DFT results

Calculations on ZrMoSi in Pnma with PET-OMAD-S (machine-learned potential) (remark: without LO-TO splitting) yield a top zone-centre optical mode of 394 cm-1.

With PBEsol, we obtain for ordered AgGaTe0.5S1.5 in C2 a mean atomic volume of 23.1 Å³/atom.

With HSE06, we obtain for CsCoS2 in Immm (uniaxial strain ε = -2.4% along [001]) (remark: doubtful) a calculated bandgap energy of 1.01 eV.

Calculations on CaFe2Si2 in Fmmm with rVV10 yield an electronic density of states near the Fermi level (within about 0.4 eV) of 0.869 states/eV per atom, a spin polarisation of the electronic states near the Fermi level of -41.14 % and a highest spin magnetic moment among all atomic sites of 0.860 μ_B.

With r2SCAN, we obtain for zirconium diphosphide (ZrP2) in P6/mmm (remark: without LO-TO splitting) a top zone-centre optical mode of 230 cm-1.

With HSE06, we obtain for Pt5SnP in P4/mmm (remark: without LO-TO splitting) a top zone-centre optical mode of 354 cm-1.

With HISS, we obtain for Li2BeSiTe4 in I-4 (pressure: 4 GPa) a calculated minimum direct band gap of 2.574 eV.

With HISS, we obtain for Cu2ScInS3Te in P1 a calculated bandgap energy of 2.55 eV.

With LDA, we obtain for BaZnCd3 in I4mm (with the lattice vectors of BaZnIn3) an electronic density of states near the Fermi level (within about 0.2 eV) of 0.706 states/eV per atom.

Calculations on Sn5GeSi3C3 in P31m with HSE06 yield a mean atomic volume of 20.4 Å³/atom.

Calculations on W5Cu in P4/mmm (on the lattice of Nb5Cu) with PBEsol yield a resistivity ρ at 300 K of 41.2 uOhm cm.

With vdW-DF3-opt1, we obtain for Ga4SeS5 in Cm a ΔE_mix vs. Cmc21 Ga2S3 and Cmc21 Ga2Se3 of 7.594 meV/atom.

Calculations on BaZnGa3 in I-4m2 with HSE06 yield a mean atomic volume of 22.3 Å³/atom.

With PBEsol, we obtain for ordered Al0.5In0.25Ga0.25 in P4/mmm a lowest optical phonon frequency at Γ (imaginary shown as negative) of 42.49 cm-1.

With AM05, we obtain for BaPtGaSn2 in Fmm2 a calculated bandgap energy of 0.00 eV.

With r2SCAN, we obtain for Ba2OsO6 in P-3m1 a mean atomic volume of 14.3 Å³/atom.

With r2SCAN, we obtain for LiBa2CuSb2 in P-6m2 an E_f of -0.98 eV per atom.

Calculations on Ba2SrSeO6 in Fm-3m with optB88-vdW yield a mean atomic volume of 15.4 Å³/atom.

With HSE12s, we obtain for B3N2As in I-4m2 (at 2.5 GPa) a calculated minimum direct band gap of 1.951 eV.

With r2SCAN, we obtain for La4Mg3Ga in R-3m (pressure: 2 GPa) an electronic density of states near the Fermi level (within about 0.2 eV) of 0.975 states/eV per atom.

Calculations on ordered Sr0.5Ca1.5SnO4 in Pm with HSE06 yield an E_f of -2.49 eV per atom.

Calculations on ordered Ta0.5Nb0.5Si2 in Cm with PET-MAD-S 1.6 (machine-learned potential) yield a mean atomic volume of 16.2 Å³/atom.

Calculations on Sc4Pt3 in R-3m with r2SCAN yield a mean atomic volume of 19.5 Å³/atom.

With HSE06, we obtain for TiSi3C4 in Amm2 (+0.75% uniaxial strain along [010]) a calculated minimum direct band gap of 2.530 eV.

With PBEsol, we obtain for ordered CdS0.125Se0.875 in P3m1 a mean atomic volume of 27.7 Å³/atom.

With HSE06, we obtain for WAlSeS3 in Amm2 (remark: doubtful: the cells may differ in a second way, such as a distortion that only some of them made, so their differences needn't come from the stated change) an electronic density of states near the Fermi level (within about 0.4 eV) of 0.187 states/eV per atom.

With PBEsol, we obtain for MgBe2Sb2 in P-3m1 an E_f of 0.03 eV per atom.

With evGW@r2SCAN, we obtain for KCu3Se2 in P-3m1 (with the lattice vectors of RbCu3Se2) a calculated bandgap energy of 2.17 eV.

Calculations on In3AuP4 in I-42m with HSE06 (remark: without LO-TO splitting) yield a top zone-centre optical mode of 318 cm-1.

With LDA, we obtain for VWN2 in P-62m a mean atomic volume of 9.0 Å³/atom.

With PET-OMat-S (machine-learned potential), we obtain for Ba2AgAs in R3m an incompressibility of 19 GPa.

With rSCAN, we obtain for ordered TaMo0.5W0.5C in P3m1 an electronic density of states near the Fermi level (within about 0.2 eV) of 0.366 states/eV per atom.